Simulation summary

At the rev-vdW-DF2 level, atomic fluorine on the (0001) surface of ferromagnetic cobalt (the most weakly bound atom of an adsorbed layer of 10.5 F atoms/nm² (5 per cell), with the others left on the surface, most stable site) (remark: metastable, as a structure with another adatom moved lies lower) shows a vibrational frequency of F in the fixed host (lowest of three modes) of 210 cm⁻¹, a vibrational frequency of F in the fixed host (middle of three modes) of 270 cm⁻¹ and a vibrational frequency of F in the fixed host (highest of three modes) of 367 cm⁻¹. At the DFT (r2SCAN) level, an extra F atom in amorphous Ti42C17N41 (in one cell, at the most stable site, with nearby atoms Ti 2.01, Ti 2.07, Ti 2.26 Å away) (remark: a most stable site has a host atom moved to another place, and a lower one may have been missed; a learned potential made the glass) shows a vibrational frequency of F in the fixed host (lowest of three modes) of 273 cm⁻¹, a vibrational frequency of F in the fixed host (middle of three modes) of 363 cm⁻¹ and a vibrational frequency of F in the fixed host (highest of three modes) of 384 cm⁻¹. According to rev-vdW-DF2, the saddle point for F migration into the Si-terminated (011) surface of IrSi (axes b < a < c, 1.3 F atoms/nm², between its most stable site on the surface and that up to 2.15 Å deep) (remark: the saddle leads to a state with a displaced host atom) has a vibrational frequency of F in the fixed host (lower of two modes across the path) of 325 cm⁻¹ and a vibrational frequency of F in the fixed host (higher of two modes across the path) of 355 cm⁻¹.